First-principles data

Formula  Symmetry  System  Theory  Remark  Surface energy [J/m2]
Cs$_5$F$_4$Cl  #12  (1 1 0) slab, 8.1 Å thick layer  hybrid DFT (HSE06)  -  0.19
WPt$_3$  #59  (1 0 0) slab, 6.8 Å thick layer  MACE-MPA-0 (machine-learned potential)  -  1.89
TiMo$_2$Al  #216  (1 1 0) slab, 4.4 Å thick layer  EAM (force field)  -  1.51
InAlAsSb  #156  (11$\bar{2}$0) slab, 8.6 Å thick layer  DFT (r2SCAN)  -  0.45
Sc2Co3Ga  P63/mmc  (10-10) surface, 12.9 Å film  r²SCAN+rVV10  doubtful: it includes the strain energy of another functional's geometry  2.14
Ti4WGe3  I4/mcm  (101) surface, 6.8 Å film  PET-OMAD-S (machine-learned potential)  -  2.00
double perovskite MgLa$_2$RhO$_6$  -  (0 1 0) slab, 5.6 Å thick layer  DFT (r2SCAN)  -  1.41
TaRh$_2$Al  #139  (1 0 0) slab, 10.1 Å thick layer  HSEsol  doubtful: it includes the strain energy of another functional's geometry  2.82
Cd$_4$Se$_3$Te  #160  (11$\bar{2}$0) slab, 6.6 Å thick layer  PET-OMat-S (machine-learned potential)  -  0.25
NbNiSi$_2$  #129  (1 0 0) slab, 5.3 Å thick layer  DFT (r2SCAN)  -  2.46
AgCrTe2  R-3m  (10-10) surface, 3.4 Å film  r²SCAN+SOC  -  0.52
Ti$_2$Co$_3$Al  #65  (1 0 0) slab, 8.2 Å thick layer  r²SCAN+rVV10  doubtful: it includes the strain energy of another functional's geometry  2.64